{"formula": "C12H8AgN5O3", "sg": "C2", "xc": "r2SCAN", "m_e* [m_e]": 2.52}
{"formula": "SrLa2Te2F4", "sg": "I4/mmm", "case": "-1% uniaxial strain along [001]", "xc": "PBEsol", "m_e* [m_e]": 0.44}
{"formula": "tristrontium aluminate", "sg": "I4/mmm", "xc": "r2SCAN", "m_e* [m_e]": 0.61}
{"formula": "C14H14Cl2N2O4Pt", "sg": "C2/c", "case": "at 6 GPa", "xc": "r²SCAN+D3(BJ)", "m_e* [m_e]": 3.28}
{"formula": "KAsN2", "sg": "Fd-3m", "xc": "PBEsol", "m_e* [m_e]": 0.24}
{"formula": "C2Cl3N", "sg": "Cmc21", "case": "at 3 GPa", "xc": "LDA", "m_e* [m_e]": 1.21}
{"formula": "AlGaS2Te", "sg": "Pmm2", "case": "+1.5% shear strain between [100] and [001]", "xc": "r²SCAN+rVV10", "remark": "doubtful", "m_e* [m_e]": 0.54}
{"formula": "In4AlP3Sb2", "sg": "I-4m2", "xc": "r2SCAN", "m_e* [m_e]": 0.06}